At the DFT (r2SCAN) level, orthorhombic BaInP (Pnma, orthorhombic) shows a magnetization M of 0.00 μ_B/atom.
At the r²SCAN+rVV10 level, the rhombohedral Al4BiInSb4(11-23) surface (R3m, rhombohedral) shows a surface energy σ of 0.68 J m⁻².
According to DFT (r2SCAN), trigonal GeS2Y3 (P3_112, trigonal) has a width of the spectral range with hyperbolic behavior of 0.00 eV, a C* (CIE L*C*h) of 4, a lightness L* of 61, a CIELAB red–green component of 1, a b* value of -3 and a smallest principal plasma frequency ħω_p of 3.64 eV.
According to HSE06+D3, ScGeTe3 (R-3) (remark: relaxed again to a c axis 7% shorter than its try's) has a HSE06 differential Raman cross section per unit volume of the most intense peak above 50 cm⁻¹ of 13537.4 10⁻⁹ per cm and steradian, a total Raman dS/dΩ (HSE06, non-LO modes with ω > 50 cm⁻¹) of 34865.9 10⁻⁹ per cm and steradian, a strongest-peak-to-total Raman area ratio A_peak/A_total (HSE06) of 39 % and a HSE06 maximum zone-center phonon frequency without the non-analytical term correction of 310 cm-1.
According to DFT (r2SCAN), rhombohedral GaLiO6Ti2 (R3, rhombohedral) has a computed direct band gap of 3.82 eV.
According to DFT (r2SCAN), the tetragonal AlOs2Ti(001) surface (P4/mmm, tetragonal) has a surface energy σ of 3.14 J m⁻².
At the r²SCAN with the gap of HSE06, with independent particles level, tetragonal InNbO6Ti (P4_2nm, tetragonal) shows a film extinction coefficient at 248 nm of 0.90 and a refractive index n of the film at 248 nm of 3.08.
According to r²SCAN+rVV10, orthorhombic O4Sn2Ti (Pbam, orthorhombic) has an E_f of -2.26 eV/atom.
At the G0W0@r²SCAN level, tetragonal C3Si (P4_2/nmc, tetragonal) shows a lowest direct E_g^QP (G0W0 from r2SCAN) of 2.94 eV and an offset of the smallest direct gap above the band gap in G0W0 starting from r2SCAN of 0.20 eV.
At the DD-RSH-CAM level, monoclinic aluminum vanadate (P2/c, monoclinic) shows a computed electronic band gap of 3.54 eV.
At the r²SCAN, from the optical spectrum level, PbBiTe2 (R-3m) shows an intraband plasma frequency of 6.20 eV.
At the hybrid DFT (HSE06) level, Be2GeO4 (I-42d) shows an average volume per atom of 8.6 Å^3/atom.